Computed values

| Formula | System | Theory | d$_{min}$(C–Mo), adsorbate C to surface Mo [Å] | d$_{min}$(H–Mo), adsorbate H to surface Mo [Å] | d$_{min}$(O–Mo), adsorbate O to surface Mo [Å] | C–H bond length in the adsorbate [Å] | C–O bond length in the adsorbate [Å] | O–H bond length in the adsorbate [Å] |
|---|---|---|---|---|---|---|---|---|
| CHOH adsorbed on Mo(110) already carrying 5.3 I adatoms per square nanometre | slab area 1.12 × 10⁻¹⁴ cm² per cell | rev-vdW-DF2 | 2.13 | 2.05 | 2.36 | 1.16 | 1.44 | 0.98 |